Simulation summary

compound; space group; case; method; remark; axial ⁹¹Zr hyperfine coupling b (A∥ = a + 2b) [MHz]
monoclinic zirconium(IV) oxide; P2_1/c, No. 14; Ge_Zr, charge +1, spin 1/2, about C1 symmetry, nucleus: Zr with 7 O at 2.03 to 2.22 Å, 2.21 Å from the atom with the most spin; PBEsol on HSE06 geometries; the isotropic part lacks core polarization; -0.58